When Ag$_5$Sn (R32) is calculated with PBEsol, the density of states within about 0.2 eV of the Fermi energy is 0.267 states/eV per atom.